Simulation summary

When TiVC in P3m1, trigonal is calculated with GGA-PBE, the density is 5.142 g/cm³, the mean distance to the nearest neighbour is 2.062 Å, the lattice constant a is 2.962 Å, the lattice constant c is 4.710 Å and the mean distance from the Ti site to its 3 nearest neighbours is 2.120 Å. When an atomically thin sheet of NbSeI2 is calculated with HSE, the computed smallest direct gap is 1.416 eV.